First-principles data

Calculations on AlZn2Pd6La3 (P-3m1) with HSEsol yield a theoretical VBM–CBM gap of 0.0 eV.
Calculations on Ru3V (P6_3/mmc) with HSE06 yield a theoretical VBM–CBM gap of 0.0 eV.
With r2SCAN+rVV10, we obtain for CoAgF4 (Cmmm) (remark: not the ground state) a theoretical VBM–CBM gap of 0.6 eV.
Calculations on a Ba2CdAsBi(110) slab (Cmc2_1) (13.7 Å thick) with HISS yield a theoretical VBM–CBM gap of 1.0 eV.